First-principles data

trigonal RuCu₂Al₆(101̄0) in P3̄m1, 10.5 Å thick film by r²SCAN+SOC (remark: doubtful: it includes the strain energy of another functional's geometry) → surface energy 1.67 J/m2
cubic TiMo₃ in Fm3̄m, Ta dopant on a Ti site, 1 of 8 replaced by AM05 (remark: doubtful: it includes the strain energy of another functional's geometry) → substitution energy -0.01 eV
kesterite copper zinc tin sulfide, Si dopant on a S site, 1 of 16 replaced by r²SCAN+rVV10 (remark: doubtful: it includes the strain energy of another functional's geometry) → substitution energy 2.87 eV
cubic Rb₂NaRuF₆(110) in Fm3̄m, 9.0 Å thick film by DFT-r2SCAN → electron affinity 4.03 eV